{"formula": "process e⁻ + Mo(O2CH)2 → Mo(O2CH) + O2CH⁻ (dissociative attachment, gas phase)", "xc": "r²SCAN-D4//ωB97X-D3(BJ)", "remark": "not checked against measurements", "thermochemical onset at 0 K [eV]": 1.90}
{"formula": "gas-phase dissociative ionization e⁻ + Sn(allyl)Cl3 → Sn(allyl)Cl2 + Cl⁺ + 2 e⁻", "xc": "r²SCAN-D4//ωB97X-D3(BJ)", "remark": "not checked against measurements", "thermochemical onset at 0 K [eV]": 16.45}
{"formula": "the gas-phase ion-pair formation e⁻ + Mg(OEt) → Mg⁺ + OEt⁻ + e⁻", "xc": "r²SCAN-D4//ωB97X-D3(BJ)", "remark": "not checked against measurements", "thermochemical onset at 0 K [eV]": 8.43}
{"formula": "gas-phase negative ion formation via e⁻ + AsOF2 → AsOF + F⁻", "xc": "PBE0-D3(BJ)//ωB97X-D3(BJ)", "remark": "not checked against measurements", "thermochemical onset at 0 K [eV]": -0.69}
{"formula": "gas-phase dissociative ionization e⁻ + Hf(NH2)(NMe2)2 → Hf(NMe2)2 + NH2⁺ + 2 e⁻", "xc": "PBE0-D3(BJ)//ωB97X-D3(BJ)", "remark": "not checked against measurements", "thermochemical onset at 0 K [eV]": 15.42}
{"formula": "gas-phase dissociative electron attachment e⁻ + TiF4(OMe2) → TiF4⁻ + Me2O", "xc": "r²SCAN-D4//ωB97X-D3(BJ)", "remark": "not checked against measurements", "thermochemical onset at 0 K [eV]": -0.50}
{"formula": "gas-phase ion-pair formation e⁻ + GaMe3(PH3) → GaMe3⁻ + PH3⁺ + e⁻", "xc": "CCSD(T)//ωB97X-D3(BJ)", "remark": "not checked against measurements", "thermochemical onset at 0 K [eV]": 10.22}
{"formula": "gas-phase dissociative ionization e⁻ + TeCl(NEtMe) → Te(NEtMe) + Cl⁺ + 2 e⁻", "xc": "PBE0-D3(BJ)//ωB97X-D3(BJ)", "remark": "not checked against measurements", "thermochemical onset at 0 K [eV]": 15.72}
{"formula": "electron-induced heterolytic dissociation AuCl(PF3) → AuCl⁻ + PF3⁺ in the gas phase", "xc": "ωB97M-V//ωB97X-D3(BJ)", "remark": "not checked against measurements", "thermochemical onset at 0 K [eV]": 11.57}
{"formula": "the gas-phase dissociative electron attachment e⁻ + Zr(vinyl)Cl3 → Zr(vinyl)Cl2⁻ (rearranged) + Cl", "xc": "ωB97M-V//ωB97X-D3(BJ)", "remark": "not checked against measurements", "thermochemical onset at 0 K [eV]": 2.58}
{"formula": "H atom elimination from NHCl upon gas-phase electron capture to leave the NCl⁻ anion", "xc": "r²SCAN-D4//ωB97X-D3(BJ)", "remark": "not checked against measurements", "thermochemical onset at 0 K [eV]": 2.63}
{"formula": "gas-phase dissociative ionization e⁻ + In(OiPr) → In⁺ + OiPr + 2 e⁻", "xc": "B2GP-PLYP-D3(BJ)//ωB97X-D3(BJ)", "remark": "not checked against measurements", "thermochemical onset at 0 K [eV]": 9.33}
{"formula": "WF2⁻ formation through loss of neutral NH2 in DEA to gaseous WF2(NH2)", "xc": "PBE0-D3(BJ)//ωB97X-D3(BJ)", "remark": "not checked against measurements; a ground state's spin is unsure", "thermochemical onset at 0 K [eV]": 2.85}
{"formula": "the gas-phase dissociative ionization e⁻ + TeOF3 → TeOF2⁺ + F + 2 e⁻", "xc": "ωB97M-V//ωB97X-D3(BJ)", "remark": "not checked against measurements", "thermochemical onset at 0 K [eV]": 12.92}
{"formula": "gas-phase ion-pair formation e⁻ + TiCpCl3 → TiCpCl2⁺ + Cl⁻ + e⁻", "xc": "ωB97M-V//ωB97X-D3(BJ)", "remark": "not checked against measurements", "thermochemical onset at 0 K [eV]": 7.70}
{"formula": "gas-phase dissociative electron attachment e⁻ + Ge(CH2SiMe3)Cl3 → GeCl3 + CH2SiMe3⁻", "xc": "ωB97M-V//ωB97X-D3(BJ)", "remark": "not checked against measurements", "thermochemical onset at 0 K [eV]": 2.56}
{"formula": "gas-phase dissociative ionization e⁻ + FeCpCl → FeCp⁺ + Cl + 2 e⁻", "xc": "B2GP-PLYP-D3(BJ)//ωB97X-D3(BJ)", "remark": "not checked against measurements", "thermochemical onset at 0 K [eV]": 11.39}
{"formula": "gas-phase dissociative electron attachment e⁻ + CH2SiMe3 → CH3Si(CH)(CH3)2⁻ + H", "case": "parent molecule: trimethylsilylmethyl radical", "xc": "CCSD(T)//ωB97X-D3(BJ)", "remark": "not checked against measurements", "thermochemical onset at 0 K [eV]": 3.43}
{"formula": "gas-phase dissociative electron attachment e⁻ + InMe2(NMe3) → InMe2⁻ + NMe3", "xc": "PBE0-D3(BJ)//ωB97X-D3(BJ)", "remark": "not checked against measurements", "thermochemical onset at 0 K [eV]": -0.52}
{"formula": "gas-phase dissociative ionization e⁻ + GaMe(OAc) → Ga(OAc) + CH3⁺ + 2 e⁻", "xc": "r²SCAN-D4//ωB97X-D3(BJ)", "remark": "not checked against measurements", "thermochemical onset at 0 K [eV]": 11.25}
{"formula": "gas-phase reaction e + InCl(NH2)2 → NH2⁺ + InCl(NH2) + 2e", "xc": "B2GP-PLYP-D3(BJ)//ωB97X-D3(BJ)", "remark": "not checked against measurements", "thermochemical onset at 0 K [eV]": 14.03}
{"formula": "gas-phase dissociative ionization e⁻ + B(allyl)Cl2 → B(allyl)Cl + Cl⁺ + 2 e⁻", "xc": "ωB97M-V//ωB97X-D3(BJ)", "remark": "not checked against measurements", "thermochemical onset at 0 K [eV]": 17.53}
{"formula": "electron-impact cracking of FeOBr2 gas to FeBr2⁺ + O + 2e⁻", "xc": "r²SCAN-D4//ωB97X-D3(BJ)", "remark": "not checked against measurements; the double hybrid and the other functionals disagree", "thermochemical onset at 0 K [eV]": 12.55}
{"formula": "gas-phase negative ion formation via e⁻ + MoOClBr → MoOCl + Br⁻", "xc": "B2GP-PLYP-D3(BJ)//ωB97X-D3(BJ)", "remark": "not checked against measurements", "thermochemical onset at 0 K [eV]": 0.65}
{"formula": "polar dissociation of an isolated GaH(OH)2 molecule to GaH(OH)⁺ and OH⁻ by electron impact", "xc": "PBE0-D3(BJ)//ωB97X-D3(BJ)", "remark": "not checked against measurements", "thermochemical onset at 0 K [eV]": 10.03}
{"formula": "gas-phase dissociative electron attachment e⁻ + Ga(OMe)3 → Ga(OMe)2 + OCH3⁻", "xc": "B2GP-PLYP-D3(BJ)//ωB97X-D3(BJ)", "remark": "not checked against measurements", "thermochemical onset at 0 K [eV]": 2.26}
{"formula": "gas-phase ion-pair formation e⁻ + SiH3(hfac) → SiH3⁺ + hfac⁻ + e⁻", "case": "hfac: hexafluoroacetylacetonato", "xc": "B2GP-PLYP-D3(BJ)//ωB97X-D3(BJ)", "remark": "not checked against measurements", "thermochemical onset at 0 K [eV]": 8.13}
{"formula": "gas-phase dissociative ionization e⁻ + SnCl4(py) → SnCl3(py) + Cl⁺ + 2 e⁻", "case": "py: pyridine", "xc": "B2GP-PLYP-D3(BJ)//ωB97X-D3(BJ)", "remark": "not checked against measurements", "thermochemical onset at 0 K [eV]": 16.20}
{"formula": "gas-phase dissociative ionization e⁻ + SiMe2Br2 → SiMeBr2⁺ + CH3 + 2 e⁻", "xc": "r²SCAN-D4//ωB97X-D3(BJ)", "remark": "not checked against measurements", "thermochemical onset at 0 K [eV]": 10.80}
{"formula": "the gas-phase dissociative ionization e⁻ + MoBr(CO)2 → MoBr(CO)⁺ + CO + 2 e⁻", "xc": "r²SCAN-D4//ωB97X-D3(BJ)", "remark": "not checked against measurements; a ground state's spin is unsure", "thermochemical onset at 0 K [eV]": 9.62}
{"formula": "the gas-phase dissociative ionization e⁻ + Ir(N2) → Ir⁺ + N2 + 2 e⁻", "xc": "PBE0-D3(BJ)//ωB97X-D3(BJ)", "remark": "not checked against measurements; a ground state's spin is unsure", "thermochemical onset at 0 K [eV]": 9.90}
{"formula": "gas-phase ion-pair formation e⁻ + RuCp2 → RuCp⁺ + Cp⁻ + e⁻", "xc": "r²SCAN-D4//ωB97X-D3(BJ)", "remark": "not checked against measurements", "thermochemical onset at 0 K [eV]": 9.91}